DFT results

Compound	Space group	Case	Functional	Remark	Result
Sr3Ga3Ge2TaO14	No. 150	neutral strontium vacancy, periodic cell with 46 atoms	DFT (PBEsol)	doubtful: the cell isn't fully relaxed	total spin moment per cell 2 μB; maximum atom-resolved spin moment 0.318 μB
FrAg2CuSe2	C2/m	Mg substituting for Ag, 1 in 8	r²SCAN+rVV10	doubtful: the moment doesn't fit the electron count, so bands are partly filled on this k-mesh	total spin moment per cell 0.889 μB; maximum atom-resolved spin moment 0.093 μB
stannite Cu2HgSiTe4	-	iridium replacing copper, 1-in-8 replacement	DFT (r2SCAN)	doubtful: the moment doesn't fit the electron count, so bands are partly filled on this k-mesh	total spin moment per cell 0.898 μB; maximum atom-resolved spin moment 0.385 μB
BN	P-6m2	Au substituting for B (site 1 of 2), 12.5% Au	rVV10	doubtful	total spin moment per cell 0.389 μB; maximum atom-resolved spin moment 0.086 μB
Na3LuCl6	R-3	neutral Lu-on-Na antisite (site 1 of 2), 30-atom cell	DFT (PBEsol)	doubtful: the moment doesn't fit the electron count, so bands are partly filled on this k-mesh	total spin moment per cell 1.875 μB; maximum atom-resolved spin moment 0.326 μB
SiBi4Se7	No. 164	germanium replacing bismuth (site 1 of 2), 1-in-12 replacement	DFT (r2SCAN)	doubtful: the moment doesn't fit the electron count, so bands are partly filled on this k-mesh	total spin moment per cell 0.514 μB; maximum atom-resolved spin moment 0.037 μB
Cs5F4Cl	No. 12	neutral hydrogen interstitial, periodic cell with 30 atoms	DFT (r2SCAN)	doubtful	total spin moment per cell 1 μB
Al2MnWO8	No. 65	neutral oxygen vacancy (next to 1 Al, 1 Mn and 1 W), periodic cell with 48 atoms	DFT (r2SCAN)	-	total spin moment per cell 12 μB; maximum atom-resolved spin moment 3.275 μB
Cu2MnSiS4	No. 31	tellurium replacing sulfur (site 2 of 3), 1-in-16 replacement	DFT-LDA	-	total spin moment per cell 20 μB; maximum atom-resolved spin moment 4.583 μB
ordered In0.5Ga0.5S0.125Se0.875	No. 8	neutral sulfur antisite on the indium site (site 3 of 4), periodic cell with 48 atoms	r²SCAN+D3(BJ)	-	total spin moment per cell 0.998 μB; maximum atom-resolved spin moment 0.451 μB
CaOBr	-	tellurium replacing bromine in a sheet, 1-in-8 replacement	r²SCAN+rVV10	-	total spin moment per cell 1 μB; maximum atom-resolved spin moment 0.636 μB
alpha-PbO2-type SnO2	No. 60	molybdenum replacing tin, 1-in-8 replacement	DFT (r2SCAN)	-	total spin moment per cell 2 μB; maximum atom-resolved spin moment 1.229 μB